According to r2SCAN meta-GGA, a (0001)-oriented Sc₄Pd₂Ag surface [R3̄m, no. 166] (t_film = 7.4 Å) has a surface energy of 1.05 J/m2.

At the DFT (PBEsol) level, a (101̄0)-oriented Sc₂Pt₃Sn surface [P3̄m1, no. 164] (t_film = 8.0 Å) shows a surface energy of 1.33 J/m2.

According to vdW-DF-C09, the (100) surface of Y4CoAg [C2/c] (4.1 Å film) (remark: doubtful: it includes the strain energy of another functional's geometry) has a surface energy of 1.68 J/m2.

At the MACE-MPA-0 (machine-learned potential) level, a (001)-oriented Cr₃Rh₄ surface [C2/m, no. 12] (t_film = 11.6 Å) shows a surface energy of 2.36 J/m2.

At the MEAM (force field) level, the (100) surface of Pd3Ni [I4/mmm] (5.7 Å film) shows a surface energy of 1.72 J/m2.

According to r2SCAN meta-GGA, a (101̄0)-oriented Nb₂RuAl₃ surface [P6₃/mmc, no. 194] (t_film = 13.4 Å) has a surface energy of 1.90 J/m2.

At the HSEsol level, the (110) surface of NbRh [Pmma] (6.5 Å film) (remark: doubtful: it includes the strain energy of another functional's geometry) shows a surface energy of 2.89 J/m2.

According to vdW-DF-C09, the (100) surface of YPt2Cu2 [I4/mmm] (7.5 Å film) (remark: doubtful: it includes the strain energy of another functional's geometry) has a surface energy of 1.94 J/m2.

At the DFT (PBEsol) level, a (110)-oriented NiAl₄ surface [I4/mmm, no. 139] (t_film = 5.9 Å) shows a surface energy of 1.44 J/m2.

At the r2SCAN meta-GGA level, the (100) surface of GaAl2N3 [C2/m] (12.3 Å film) shows a surface energy of 1.28 J/m2.

At the HSE06 hybrid DFT level, the (100) surface of WRh2Cu [I4/mmm] (7.7 Å film) (remark: doubtful: it includes the strain energy of another functional's geometry) shows a surface energy of 2.81 J/m2.

According to HSE06 hybrid DFT, a (100)-oriented TaGeSb surface [P4/nmm, no. 129] (t_film = 11.1 Å) (remark: doubtful: it includes the strain energy of another functional's geometry) has a surface energy of 1.64 J/m2.

At the PET-OMat-S (machine-learned potential) level, a (110)-oriented Ti₂Rh surface [I4/mmm, no. 139] (t_film = 8.6 Å) shows a surface energy of 1.86 J/m2.

At the DFT (PBEsol) level, a (001)-oriented PdAgO₂ surface [P2/m, no. 10] (t_film = 19.6 Å) shows a surface energy of 0.92 J/m2.

According to DFT-LDA, the (110) surface of MgSnSb2 [I-42d] (4.6 Å film) (remark: doubtful: it includes the strain energy of another functional's geometry) has a surface energy of 0.52 J/m2.

At the DFT (PBEsol) level, a (111)-oriented CmPd₃ surface [Pm3̄m, no. 221] (t_film = 7.1 Å) (remark: not the ground state) shows a surface energy of 1.49 J/m2.